rhombohedral RuCoSi2 (space group R3) / r2SCAN / calculated band gap 0.00 eV
orthorhombic SiC (space group Pbca) / G0W0@r²SCAN / calculated direct bandgap E_g,dir (G0W0 with SOC) 4.27 eV / calculated energy of the minimum direct gap above E_g in G₀W₀ with SO coupling 0.40 eV